Relaxed structures from a DFT study of C on Si's site near the interface of SiO2 on Si(001) (model 3)

They can include metastable forms and reference structures, such as a clean host or a free molecule. Learned potentials proposed many of the starting structures, and made any amorphous part.

A periodic cell (CH6O69Si132), relaxed in r2SCAN:
208
Lattice="10.8886 0 0 0 10.8886 0 0.5359 0.1607 30.0152" pbc="T T T"
O 8.066 2.942 0.04
O 2.787 8.311 0.08
Si 6.756 1.996 0.426
Si 1.251 1.317 0.609
Si 1.604 7.249 0.555
Si 3.982 9.307 0.632
Si 9.285 3.869 0.694
Si 9.009 9.205 0.672
Si 4.369 4.508 0.759
Si 7.357 7.465 0.771
Si 7.962 0.175 1.715
Si 2.865 0.153 1.85
Si 8.279 5.616 1.926
Si 2.731 5.673 1.926
Si 10.884 8.356 1.893
Si 10.829 2.689 2.005
Si 5.513 8.234 2.033
Si 5.542 3.035 2.122
Si 1.386 4.167 3.224
Si 1.431 9.687 3.24
Si 9.43 1.349 3.275
Si 4.167 1.508 3.293
Si 9.679 6.897 3.316
Si 6.789 9.729 3.304
Si 6.959 4.313 3.416
Si 4.145 6.884 3.378
Si 10.898 0.073 4.634
Si 2.753 2.833 4.63
Si 2.772 8.306 4.648
Si 8.229 8.298 4.599
Si 5.482 0.155 4.714
Si 8.249 2.82 4.691
Si 0.103 5.519 4.68
Si 5.505 5.56 4.756
Si 1.377 1.462 5.991
Si 4.133 4.158 6.046
Si 9.626 4.159 6.048
Si 1.456 6.9 6.027
Si 6.882 6.957 6.041
Si 4.122 9.646 6.042
Si 9.587 9.594 6.028
Si 6.87 1.488 6.064
Si 2.741 0.104 7.379
Si 8.238 0.09 7.396
Si 5.499 2.818 7.419
Si 10.962 2.8 7.423
Si 2.802 5.539 7.411
Si 8.239 5.535 7.374
Si 10.952 8.23 7.384
Si 5.5 8.289 7.409
Si 4.129 1.445 8.745
Si 9.597 1.43 8.79
Si 1.453 4.151 8.77
Si 6.886 4.173 8.764
Si 4.17 6.893 8.786
Si 9.613 6.858 8.753
Si 1.415 9.596 8.753
Si 6.868 9.63 8.775
Si 5.484 0.106 10.119
Si 2.816 2.796 10.142
Si 5.541 5.518 10.143
Si 10.97 5.489 10.121
Si 8.235 8.216 10.088
Si 2.784 8.25 10.136
Si 10.959 10.936 10.142
Si 8.228 2.797 10.151
Si 1.468 1.403 11.486
Si 6.825 1.45 11.517
Si 4.199 4.139 11.514
Si 9.627 4.137 11.512
Si 1.452 6.827 11.487
Si 6.918 6.865 11.503
Si 9.577 9.546 11.47
Si 4.144 9.634 11.494
Si 11.005 2.745 12.834
Si 10.913 8.132 12.815
Si 5.536 8.263 12.79
Si 8.166 10.888 12.792
Si 2.801 0.078 12.921
Si 2.858 5.497 12.866
Si 8.274 5.493 12.894
Si 5.512 2.81 12.969
Si 9.563 1.339 14.065
Si 1.394 9.473 14.116
Si 1.521 4.079 14.198
Si 4.249 6.921 14.182
Si 6.846 9.553 14.243
Si 6.935 4.181 14.322
Si 9.622 6.817 14.314
Si 4.16 1.428 14.371
Si 10.839 10.764 15.397
Si 8.334 2.693 15.53
Si 2.79 8.205 15.498
Si 11.056 5.395 15.569
Si 5.725 5.766 15.631
Si 8.213 8.206 15.635
Si 2.998 2.99 15.74
Si 5.535 10.911 15.679
O 1.01 0.867 16.161
Si 10.073 3.649 16.784
Si 1.763 6.574 16.835
Si 7.221 1.16 16.926
Si 4.182 4.635 16.851
Si 3.981 9.619 16.919
Si 9.355 9.756 16.913
O 2.296 2.63 17.237
Si 6.88 7.111 17.245
Si 0.787 2.015 17.283
O 2.981 5.627 17.394
O 8.31 10.922 17.438
H 3.069 10.548 17.645
O 4.962 4.011 18.139
H 9.664 4.041 18.143
O 1.043 7.237 18.13
O 6.69 1.985 18.232
O 9.943 8.995 18.25
Si 5.351 8.481 18.41
O 11.215 1.265 18.641
Si 6.244 3.393 18.896
O 7.499 4.433 18.912
O 9.542 6.408 18.879
Si 10.593 7.654 18.915
Si 7.972 5.99 19.11
O 6.001 9.727 19.284
O 4.756 7.435 19.546
Si 10.952 1.128 20.226
O 5.771 3.107 20.4
O 11.066 8.01 20.418
O 9.363 1.021 20.588
O 7.782 6.277 20.715
O 0.749 10.631 20.739
O 4.776 0.689 20.85
Si 5.706 10.265 20.791
O 0.69 2.437 20.905
Si 4.6 7.526 21.166
Si 4.798 2.232 21.341
O 3.285 2.749 21.272
Si 11.014 9.286 21.406
O 7.109 10.677 21.454
O 1.651 4.787 21.571
O 3.105 7.067 21.564
O 4.948 9.061 21.584
O 9.443 9.541 21.717
Si 8.661 10.954 21.708
Si 1.812 3.173 21.792
O 5.58 6.529 21.972
Si 7.097 6.016 22.169
Si 2.435 5.893 22.453
O 7.142 4.457 22.638
O 5.434 2.395 22.826
O 0.923 8.985 22.77
O 8.826 0.741 23.154
O 3.571 5.045 23.242
O 1.521 2.712 23.312
O 7.776 6.893 23.354
Si 6.415 3.398 23.644
O 1.486 6.553 23.573
H 2.038 3.074 24.039
Si 0.773 7.937 23.994
O 10.114 7.616 24.228
O 7.447 2.494 24.501
Si 8.313 1.131 24.621
O 5.556 4.254 24.718
Si 8.674 7.109 24.682
Si 4.101 4.937 24.758
O 7.402 10.796 25.236
O 1.409 8.537 25.333
O 4.183 6.415 25.388
O 9.648 1.416 25.493
O 3.028 3.991 25.524
O 8.785 5.698 25.488
O 5.555 8.706 25.59
O 8.083 8.266 25.667
H 2.906 10.509 25.798
Si 6.979 9.407 25.957
Si 4.689 7.567 26.392
Si 2.262 9.363 26.435
O 1.129 2.472 26.467
Si 10.421 2.166 26.701
Si 2.445 3.341 26.891
O 9.604 3.555 26.956
Si 9.197 5.136 26.953
O 3.392 8.316 27.02
O 10.54 5.952 27.417
O 5.639 6.841 27.508
O 3.683 2.478 27.553
O 5.641 4.17 27.617
O 6.869 9.695 27.607
O 1.238 9.9 27.583
O 4.918 10.835 27.579
O 1.942 4.559 27.842
O 10.399 1.099 27.928
O 7.921 5.425 27.931
Si 6.318 5.53 28.202
C 5.731 10.163 28.155
Si 4.956 2.963 28.476
Si 0.768 5.464 28.5
Si 11.097 10.663 28.57
O 6.219 2.066 29.121
O 9.954 9.634 29.095
O 1.475 6.72 29.234
H 7.591 7.457 29.349
O 5.645 9.775 29.427
H 2.265 2.328 29.528
O 10.807 4.559 29.527
O 4.184 3.61 29.751
O 5.951 5.539 29.805
O 0.965 0.233 29.926

A periodic cell (CH6O69Si132, charge +4), relaxed in r2SCAN:
208
Lattice="10.8886 0 0 0 10.8886 0 0.5359 0.1607 30.0152" pbc="T T T"
O 2.577 8.319 0.104
O 8.278 2.822 0.222
Si 1.486 7.133 0.543
Si 1.117 1.389 0.597
Si 7.088 1.741 0.551
Si 4.322 4.363 0.65
Si 7.489 7.347 0.646
Si 9.067 9.13 0.599
Si 3.447 9.518 0.664
Si 9.409 3.869 0.765
O 4.982 9.203 0.855
Si 8.175 0.045 1.895
Si 2.773 5.613 1.91
Si 8.308 5.57 1.948
Si 2.639 0.309 2
Si 5.579 2.881 2.002
Si 5.771 8.201 1.959
Si 10.858 8.278 1.952
Si 10.89 2.733 2.126
Si 4.224 1.477 3.305
Si 1.469 4.173 3.285
Si 6.926 4.234 3.338
Si 4.209 6.919 3.252
Si 1.374 9.623 3.29
Si 9.531 1.339 3.366
Si 9.67 6.843 3.374
Si 6.906 9.645 3.397
Si 2.822 8.278 4.637
Si 10.94 0.049 4.745
Si 5.521 0.096 4.73
Si 2.821 2.814 4.681
Si 8.243 2.801 4.71
Si 0.139 5.495 4.729
Si 5.523 5.564 4.7
Si 8.281 8.234 4.717
Si 1.449 1.434 6.034
Si 4.192 4.166 6.048
Si 1.505 6.884 6.033
Si 4.158 9.606 6.049
Si 6.892 1.45 6.075
Si 9.647 4.125 6.057
Si 6.902 6.887 6.068
Si 9.627 9.561 6.104
Si 2.797 0.071 7.424
Si 8.257 0.068 7.447
Si 5.539 2.806 7.445
Si 10.991 2.767 7.446
Si 2.837 5.522 7.441
Si 8.272 5.493 7.414
Si 5.524 8.246 7.432
Si 11.015 8.204 7.441
Si 4.17 1.428 8.765
Si 9.634 1.405 8.813
Si 1.483 4.125 8.778
Si 6.931 4.139 8.795
Si 9.649 6.828 8.772
Si 4.202 6.869 8.81
Si 1.467 9.577 8.79
Si 6.887 9.593 8.792
Si 8.265 8.191 10.112
Si 5.516 0.084 10.151
Si 2.844 2.778 10.17
Si 8.27 2.766 10.192
Si 5.575 5.492 10.169
Si 11.004 5.462 10.153
Si 2.82 8.227 10.18
Si 10.994 10.916 10.179
Si 1.501 1.385 11.511
Si 6.858 1.429 11.534
Si 4.233 4.122 11.526
Si 9.66 4.115 11.541
Si 1.485 6.802 11.505
Si 6.95 6.839 11.52
Si 9.607 9.523 11.482
Si 4.176 9.614 11.521
Si 10.935 8.108 12.829
Si 5.568 8.238 12.814
Si 8.195 10.864 12.808
Si 11.045 2.728 12.879
Si 2.891 5.479 12.886
Si 8.305 5.471 12.92
Si 5.547 2.799 12.984
Si 2.83 10.954 12.952
Si 9.56 1.34 14.078
Si 1.421 9.443 14.118
Si 1.552 4.095 14.23
Si 4.261 6.909 14.208
Si 6.966 4.161 14.348
Si 9.656 6.791 14.333
Si 6.866 9.541 14.257
Si 4.208 1.422 14.376
Si 10.853 10.746 15.376
Si 2.808 8.197 15.525
Si 8.371 2.692 15.573
Si 11.077 5.385 15.616
Si 5.781 5.782 15.627
Si 8.199 8.146 15.619
Si 5.554 10.895 15.686
Si 3.021 2.967 15.755
O 1.012 0.86 16.125
Si 10.117 3.635 16.833
Si 7.226 1.153 16.945
Si 4.209 4.649 16.927
Si 1.767 6.587 16.895
Si 3.98 9.641 16.913
Si 9.346 9.724 16.961
O 2.337 2.588 17.233
Si 0.815 1.974 17.305
Si 6.898 7.108 17.316
O 2.996 5.624 17.404
O 8.318 10.903 17.415
H 3.066 10.583 17.615
O 6.693 1.979 18.225
O 5.01 4.019 18.163
H 9.72 4.031 18.192
O 1.063 7.248 18.182
O 9.959 8.974 18.252
Si 5.344 8.533 18.424
O 11.196 1.173 18.596
Si 6.294 3.383 18.935
O 7.55 4.416 18.854
O 9.565 6.412 18.887
Si 10.613 7.657 18.989
Si 8.016 5.955 19.158
O 5.963 9.81 19.232
O 4.744 7.466 19.5
Si 10.95 1.156 20.218
O 5.842 3.105 20.425
O 11.051 8.064 20.469
O 9.366 1.082 20.581
O 0.715 2.525 20.722
O 7.78 6.225 20.724
O 4.73 0.744 20.82
Si 5.68 10.336 20.77
O 0.751 10.681 20.768
O 3.293 2.883 21.091
Si 4.575 7.575 21.138
Si 4.76 2.286 21.324
O 7.1 10.746 21.364
O 1.621 4.873 21.496
O 3.063 7.149 21.482
O 4.939 9.108 21.526
Si 10.997 9.356 21.464
Si 8.633 0.145 21.712
Si 1.816 3.255 21.653
O 9.425 9.623 21.733
O 5.554 6.559 21.896
Si 7.044 6.01 22.178
Si 2.413 5.97 22.386
O 7.047 4.461 22.653
O 5.295 2.453 22.836
O 0.895 9.049 22.824
O 8.714 0.844 23.141
O 1.548 2.704 23.14
O 3.588 5.144 23.137
O 7.726 6.911 23.314
O 1.518 6.614 23.551
Si 6.302 3.424 23.673
H 2.027 3.082 23.885
Si 0.733 7.948 24.003
O 10.094 7.532 24.152
O 7.293 2.498 24.538
Si 8.143 1.116 24.628
Si 8.631 7.119 24.64
O 5.454 4.316 24.732
Si 4.023 5.049 24.683
O 7.28 10.753 25.171
O 2.873 4.108 25.355
O 8.704 5.688 25.439
O 4.097 6.502 25.368
O 1.299 8.531 25.39
O 9.467 1.378 25.525
O 8.088 8.268 25.607
O 5.566 8.72 25.705
H 2.854 10.514 25.74
Si 7.022 9.413 26.099
O 0.886 2.588 26.194
Si 4.634 7.62 26.414
Si 2.213 9.382 26.412
Si 10.252 2.194 26.643
Si 2.153 3.465 26.634
Si 9.03 5.139 26.911
O 9.497 3.59 26.982
O 3.338 8.379 27.055
O 3.26 2.516 27.389
O 10.272 6.017 27.538
O 5.425 4.092 27.57
O 1.729 4.671 27.636
O 5.444 6.781 27.57
O 1.274 9.977 27.62
O 7.075 9.712 27.655
O 7.499 1.714 27.823
O 10.458 1.197 27.93
O 7.722 5.339 27.862
Si 6.141 5.449 28.127
Si 4.532 2.945 28.261
Si 0.611 5.497 28.437
Si 11.086 10.733 28.533
O 5.441 1.65 28.746
C 6.821 1.657 28.797
O 9.971 9.667 29.073
O 1.353 6.727 29.21
H 7.619 7.331 29.257
H 2.182 2.354 29.52
O 10.886 4.529 29.581
O 3.982 3.595 29.662
O 5.892 5.421 29.772
O 0.882 0.264 29.976

A periodic cell (CH6O69Si132, charge -1, net moment 1 μB), relaxed in r2SCAN:
208
Lattice="10.8886 0 0 0 10.8886 0 0.5359 0.1607 30.0152" pbc="T T T"
O 8.233 2.628 0.139
O 2.893 8.246 0.067
Si 4.02 9.39 0.525
Si 4.442 4.049 0.637
Si 1.752 7.133 0.556
Si 1.308 1.295 0.682
Si 7.164 1.475 0.702
Si 7.479 7.366 0.743
Si 9.17 9.075 0.721
Si 9.35 3.706 0.759
Si 2.864 5.413 1.799
Si 2.871 0.047 1.915
Si 8.319 5.482 1.926
Si 0.14 8.196 1.92
Si 5.609 8.237 1.881
Si 8.304 10.827 2.041
Si 10.906 2.611 2.108
Si 5.693 2.728 2.065
Si 4.25 6.78 3.212
Si 4.231 1.371 3.326
Si 1.485 4.088 3.253
Si 9.741 6.766 3.317
Si 1.488 9.57 3.297
Si 6.997 4.149 3.384
Si 6.86 9.563 3.379
Si 9.628 1.259 3.472
Si 2.846 2.744 4.644
Si 2.872 8.153 4.589
Si 8.304 8.151 4.631
Si 5.546 0.028 4.741
Si 8.309 2.73 4.729
Si 0.178 5.423 4.693
Si 5.568 5.475 4.68
Si 0.157 10.843 4.76
Si 4.207 4.101 6.031
Si 1.535 6.814 6.022
Si 6.95 6.822 6.043
Si 4.185 9.507 6.035
Si 1.504 1.376 6.051
Si 6.926 1.391 6.082
Si 9.697 4.069 6.067
Si 9.644 9.486 6.061
Si 0.147 2.713 7.431
Si 5.564 2.754 7.406
Si 8.311 5.438 7.386
Si 2.869 5.458 7.407
Si 0.14 8.141 7.388
Si 5.572 8.179 7.398
Si 2.844 10.883 7.395
Si 8.299 10.891 7.405
Si 4.203 1.376 8.741
Si 9.654 1.358 8.793
Si 1.512 4.083 8.772
Si 6.948 4.095 8.771
Si 4.226 6.819 8.788
Si 9.675 6.785 8.755
Si 1.476 9.523 8.759
Si 6.919 9.549 8.771
Si 2.876 2.728 10.125
Si 8.288 2.731 10.148
Si 11.03 5.426 10.117
Si 5.6 5.454 10.134
Si 2.843 8.187 10.131
Si 8.293 8.152 10.073
Si 5.548 10.935 10.11
Si 11.018 10.873 10.135
Si 1.518 1.356 11.475
Si 6.874 1.401 11.513
Si 4.247 4.087 11.498
Si 9.675 4.09 11.506
Si 1.502 6.777 11.484
Si 6.964 6.82 11.494
Si 9.621 9.495 11.455
Si 4.189 9.593 11.484
Si 11.06 2.711 12.817
Si 10.955 8.095 12.794
Si 5.58 8.229 12.776
Si 8.214 10.843 12.771
Si 2.912 5.452 12.851
Si 8.32 5.458 12.879
Si 2.849 10.93 12.909
Si 5.556 2.776 12.952
Si 9.601 1.314 14.031
Si 1.423 9.447 14.096
Si 1.565 4.057 14.191
Si 4.282 6.896 14.17
Si 6.88 9.533 14.229
Si 6.965 4.167 14.308
Si 9.654 6.801 14.299
Si 4.192 1.416 14.358
Si 10.87 10.753 15.363
Si 8.372 2.677 15.486
Si 11.099 5.396 15.547
Si 2.808 8.178 15.48
Si 5.762 5.763 15.63
Si 8.243 8.194 15.626
Si 3.032 2.978 15.741
Si 5.575 10.911 15.66
O 1.03 0.871 16.129
Si 10.089 3.663 16.743
Si 4.214 4.635 16.846
Si 7.263 1.171 16.906
Si 1.784 6.567 16.852
Si 3.987 9.629 16.865
Si 9.385 9.762 16.881
Si 0.791 2.026 17.237
O 2.311 2.619 17.235
Si 6.893 7.143 17.26
O 3.01 5.62 17.404
O 8.339 10.922 17.426
H 3.073 10.562 17.583
O 5.013 4.033 18.14
H 9.662 4.061 18.098
O 6.772 2.038 18.21
O 1.06 7.213 18.166
O 9.985 9.013 18.222
Si 5.342 8.538 18.384
O 11.158 1.278 18.58
Si 6.311 3.436 18.883
Si 10.617 7.693 18.931
O 7.544 4.498 18.96
O 9.551 6.461 18.968
Si 7.971 6.067 19.164
O 5.938 9.834 19.236
O 4.751 7.524 19.555
Si 10.916 1.252 20.171
O 5.845 3.14 20.389
O 11.071 8.13 20.425
O 9.338 1.198 20.595
O 0.694 2.593 20.743
Si 5.639 10.405 20.726
O 0.703 10.772 20.738
O 4.674 0.808 20.804
O 7.732 6.391 20.766
O 3.282 2.973 21.109
Si 4.555 7.674 21.163
Si 4.753 2.358 21.273
O 7.043 10.864 21.349
O 1.594 4.966 21.436
Si 10.946 9.428 21.379
O 3.033 7.27 21.535
Si 1.797 3.352 21.632
O 4.908 9.212 21.557
O 9.362 9.684 21.628
Si 8.589 0.217 21.662
O 5.519 6.7 22.017
Si 7.036 6.185 22.227
Si 2.309 6.083 22.362
O 7.048 4.62 22.686
O 5.307 2.541 22.789
O 0.792 9.169 22.786
O 8.679 0.838 23.14
O 1.519 2.858 23.145
O 3.446 5.255 23.169
O 1.274 6.694 23.44
O 7.696 7.069 23.432
Si 6.279 3.535 23.629
H 1.979 3.272 23.881
Si 0.658 8.09 23.98
O 10.004 7.872 24.344
O 7.293 2.608 24.482
Si 8.114 1.213 24.596
O 5.381 4.38 24.681
Si 3.963 5.139 24.684
Si 8.562 7.333 24.789
O 7.166 10.903 25.179
O 4.126 6.615 25.307
O 1.438 8.613 25.274
O 2.828 4.231 25.409
O 9.429 1.438 25.51
O 8.728 5.897 25.543
O 7.945 8.461 25.808
H 2.974 10.499 25.95
O 5.449 8.867 25.959
O 0.906 2.617 26.222
Si 6.864 9.645 26.173
Si 4.58 7.603 26.513
Si 2.207 9.369 26.481
Si 10.263 2.224 26.643
Si 2.199 3.472 26.694
O 9.47 3.622 26.903
Si 9.083 5.201 26.966
O 3.232 8.263 27.131
O 3.349 2.494 27.285
O 5.565 3.935 27.463
O 5.437 6.658 27.529
O 1.122 9.934 27.541
O 10.375 5.997 27.572
O 6.908 10.25 27.71
O 5.573 1.229 27.833
O 1.79 4.611 27.757
O 10.393 1.18 27.883
O 7.752 5.348 27.874
Si 4.767 2.64 28.062
Si 6.157 5.316 28.117
C 6.154 0.184 28.578
Si 0.669 5.464 28.562
Si 11.058 10.745 28.569
O 5.133 10.303 29.146
O 9.943 9.724 29.156
O 1.449 6.682 29.277
H 7.714 7.306 29.324
O 7.028 0.686 29.519
O 4.499 3.005 29.613
O 10.82 4.441 29.56
H 2.34 2.393 29.679
O 5.856 5.253 29.711
O 1.007 0.308 29.867

A periodic cell (CH6O69Si132), relaxed in r2SCAN:
208
Lattice="10.8886 0 0 0 10.8886 0 0.5359 0.1607 30.0152" pbc="T T T"
O 2.567 8.317 0.119
O 8.285 2.81 0.225
Si 1.138 1.381 0.638
Si 7.086 1.737 0.587
Si 1.482 7.125 0.595
Si 9.074 9.136 0.63
Si 4.317 4.366 0.684
Si 7.493 7.36 0.672
Si 3.444 9.507 0.692
Si 9.407 3.858 0.791
O 4.977 9.186 0.884
Si 8.159 0.036 1.882
Si 2.779 5.612 1.915
Si 2.647 0.294 2.035
Si 5.578 2.885 1.994
Si 8.314 5.566 1.953
Si 5.776 8.193 1.991
Si 10.85 8.27 1.956
Si 10.886 2.725 2.141
Si 4.236 1.474 3.326
Si 1.477 4.162 3.303
Si 4.212 6.916 3.278
Si 1.369 9.608 3.319
Si 9.521 1.322 3.379
Si 6.926 4.232 3.354
Si 9.673 6.832 3.392
Si 6.911 9.641 3.417
Si 2.825 8.269 4.641
Si 10.935 0.045 4.744
Si 5.526 0.086 4.738
Si 2.827 2.806 4.684
Si 8.242 2.793 4.698
Si 0.142 5.482 4.73
Si 5.532 5.55 4.701
Si 8.291 8.225 4.718
Si 1.444 1.432 6.045
Si 1.502 6.876 6.046
Si 6.893 1.453 6.085
Si 9.639 4.117 6.064
Si 4.19 4.164 6.062
Si 6.899 6.888 6.076
Si 4.152 9.603 6.065
Si 9.626 9.557 6.116
Si 2.793 0.067 7.419
Si 8.257 0.066 7.438
Si 5.539 2.803 7.436
Si 10.986 2.766 7.442
Si 2.836 5.515 7.436
Si 8.268 5.489 7.407
Si 5.524 8.241 7.43
Si 11.012 8.2 7.432
Si 4.167 1.43 8.766
Si 9.626 1.404 8.82
Si 1.475 4.126 8.785
Si 6.923 4.138 8.8
Si 9.645 6.828 8.774
Si 4.196 6.865 8.818
Si 1.46 9.572 8.796
Si 6.885 9.596 8.797
Si 5.512 0.084 10.14
Si 10.997 5.462 10.143
Si 8.262 8.19 10.104
Si 2.84 2.773 10.157
Si 8.262 2.77 10.184
Si 5.571 5.491 10.165
Si 2.819 8.224 10.173
Si 10.99 10.913 10.168
Si 1.493 1.387 11.507
Si 6.851 1.428 11.538
Si 4.221 4.119 11.53
Si 9.655 4.118 11.539
Si 1.476 6.803 11.508
Si 6.944 6.843 11.521
Si 9.601 9.523 11.484
Si 4.172 9.619 11.52
Si 10.934 8.111 12.825
Si 5.561 8.244 12.808
Si 8.191 10.868 12.803
Si 11.034 2.731 12.858
Si 2.881 5.475 12.885
Si 8.298 5.476 12.915
Si 2.824 10.951 12.941
Si 5.536 2.795 12.983
Si 9.581 1.327 14.073
Si 1.41 9.455 14.123
Si 1.545 4.067 14.225
Si 4.266 6.904 14.196
Si 6.873 9.537 14.25
Si 6.951 4.171 14.34
Si 9.645 6.804 14.328
Si 4.179 1.423 14.382
Si 10.861 10.755 15.398
Si 8.356 2.685 15.539
Si 2.8 8.189 15.506
Si 11.079 5.39 15.589
Si 5.741 5.76 15.648
Si 8.242 8.198 15.64
Si 5.557 10.902 15.669
Si 3.019 2.977 15.769
O 1.04 0.874 16.129
Si 10.098 3.64 16.793
Si 7.237 1.147 16.921
Si 4.198 4.629 16.875
Si 1.775 6.572 16.87
Si 3.991 9.625 16.894
Si 9.38 9.754 16.918
Si 6.901 7.119 17.245
Si 0.799 1.994 17.279
O 2.311 2.607 17.257
O 2.994 5.619 17.411
O 8.325 10.912 17.43
H 3.08 10.562 17.61
O 6.694 1.977 18.212
O 4.979 4.006 18.157
H 9.704 4.03 18.156
O 1.059 7.236 18.165
O 9.964 8.994 18.247
Si 5.368 8.514 18.384
O 11.176 1.212 18.596
O 7.536 4.423 18.841
Si 6.279 3.388 18.888
O 9.554 6.416 18.886
Si 10.603 7.663 18.943
Si 7.986 5.98 19.099
O 5.985 9.785 19.234
O 4.768 7.467 19.502
Si 10.936 1.163 20.201
O 5.851 3.105 20.399
O 11.047 8.053 20.441
O 9.358 1.093 20.6
O 7.752 6.23 20.688
Si 5.683 10.33 20.745
O 0.733 10.679 20.746
O 4.73 0.741 20.795
O 0.709 2.511 20.762
O 3.297 2.879 21.08
Si 4.59 7.582 21.122
Si 4.773 2.287 21.286
Si 10.979 9.344 21.421
O 7.085 10.761 21.378
O 1.627 4.866 21.509
O 3.079 7.143 21.476
O 4.93 9.119 21.525
Si 8.626 0.14 21.714
Si 1.828 3.247 21.657
O 9.408 9.611 21.7
O 5.561 6.585 21.924
Si 7.056 6.019 22.151
Si 2.424 5.973 22.382
O 7.041 4.469 22.64
O 5.297 2.452 22.807
O 0.876 9.051 22.791
O 3.587 5.145 23.146
O 8.73 0.804 23.158
O 1.592 2.706 23.156
O 7.771 6.894 23.292
O 1.521 6.628 23.536
Si 6.303 3.418 23.65
H 2.06 3.112 23.894
Si 0.737 7.965 23.985
O 10.107 7.543 24.173
O 7.299 2.487 24.5
Si 8.133 1.093 24.639
Si 8.631 7.136 24.647
O 5.449 4.294 24.72
Si 4.027 5.046 24.693
O 7.267 10.75 25.185
O 1.331 8.572 25.349
O 2.868 4.109 25.36
O 8.719 5.702 25.446
O 4.106 6.493 25.376
O 9.463 1.394 25.524
O 8.079 8.283 25.591
O 5.57 8.71 25.683
H 2.889 10.528 25.758
O 0.887 2.588 26.206
Si 7.017 9.422 26.182
Si 4.653 7.627 26.417
Si 2.229 9.395 26.412
Si 10.247 2.194 26.656
Si 2.153 3.469 26.652
Si 9.034 5.152 26.924
O 9.503 3.601 26.974
O 3.335 8.372 27.044
O 3.269 2.527 27.392
O 5.428 4.097 27.568
O 1.721 4.683 27.634
O 10.279 6.021 27.555
O 5.435 6.772 27.575
O 1.268 9.988 27.595
O 7.063 9.684 27.705
O 7.496 1.775 27.845
O 10.457 1.188 27.927
O 7.718 5.344 27.857
Si 6.139 5.451 28.15
Si 4.538 2.956 28.282
Si 0.61 5.494 28.472
Si 11.092 10.728 28.548
O 5.439 1.661 28.759
C 6.828 1.673 28.823
O 10.003 9.654 29.092
O 1.357 6.712 29.244
H 7.613 7.348 29.284
H 2.223 2.349 29.572
O 10.877 4.499 29.577
O 3.974 3.629 29.655
O 5.895 5.414 29.781
O 0.917 0.271 29.961
